First-principles data

* alpha-Ga4GeO8: PBE+D3(BJ) (remark: doubtful) directionally averaged hole effective mass (harmonic mean) 3.157 m₀
* trigonal Ge2Pd6Si (P3), +1.6% biaxial strain in the (0001) plane: DFT (PBE) V/N 15.2 Å³ per atom
* hexagonal AgNi (P-6m2): EAM (force field) isotropic shear modulus μ (Hill approximation) 36.26 GPa, Young's modulus (Voigt–Reuss–Hill average) 99.25 GPa, single-crystal elastic constant C11 177.2 GPa, single-crystal elastic constant C12 110.6 GPa, single-crystal elastic constant C13 89.12 GPa, single-crystal elastic constant C33 201.6 GPa
* orthorhombic Ba2O6TiZr (Pmm2), +1.6% uniaxial strain along [100]: DFT (PBEsol) distance from oxygen to the furthest atom in its first coordination sphere 2.113 Å, mean ε_trans -0.378 %
* cubic Co (Fd-3m): DFT (PBE) average DOS within approximately ±0.2 eV of the Fermi level 1.157 states/eV per atom, spin polarization ratio near the Fermi energy -74.82 %, isotropic shear modulus μ (Hill approximation) 80.77 GPa, Young's modulus (Voigt–Reuss–Hill average) 212.0 GPa, maximum site-projected spin moment 1.811 Bohr magnetons, energy with respect to the hexagonal close-packed structure 195.6 meV/atom [experiment: Co (P63/mmc): shear modulus = 75 GPa; Co (hcp, P63/mmc): Young's modulus = 200 GPa; Co (phase not stated): ordered moment = 1.71 μB (for Co, net of 3d and 4s parts, neutron diffraction)]
* hexagonal CO2 (P6422): DFT (LDA) calculated direct gap Eg,dir 6.345 eV
* orthorhombic FeNi2Pt (Pmmm): SevenNet-l3i5 (machine-learned potential) lowest zone-center optical phonon frequency (negative if imaginary) 77.15 cm⁻¹
* orthorhombic CrLi4MoO8 (Amm2), -2.4% uniaxial strain along [010], other dimensions held: DFT (PBEsol) ⟨dNN⟩ 1.781 Å, shortest bond length from O to its first coordination sphere 1.641 Å, distance from oxygen to the furthest atom in its first coordination sphere 2.019 Å
* cubic CaFe4Zr (F-43m): DFT (r2SCAN) (remark: doubtful: it includes the strain energy of another functional's geometry) formation energy 0.19 eV per atom
* GaScO3 (P3m1): hybrid DFT (HSE06) calculated direct gap Eg,dir 3.323 eV
* tetragonal AsCoCr (P4/nmm), +1.5% biaxial strain in the (001) plane: DFT (LDA) magnetic moment per atom 0.64 Bohr magnetons per atom
* monoclinic F5Mn6O7 (Cm): PBE+U magnetic moment per atom 1.28 Bohr magnetons per atom
* monoclinic Ni2PdPtSi4 (Pm): DFT (PBEsol) average DOS within approximately ±0.2 eV of the Fermi level 0.270 states/eV per atom
* tetragonal BaP2Pd2 (P4/mmm): DFT (r2SCAN) (remark: without LO-TO splitting) ω_max(Γ) 347 cm⁻¹
* orthorhombic Ag2Se (Cmce): DFT (r2SCAN) average DOS within approximately ±0.2 eV of the Fermi level 0.035 states/eV per atom
* trigonal As2GaIn (P3m1), +0.75% biaxial strain in the (11-20) plane: PET-OMat-S+D3(BJ) (machine-learned potential) lowest zone-center optical phonon frequency (negative if imaginary) 41.11 cm⁻¹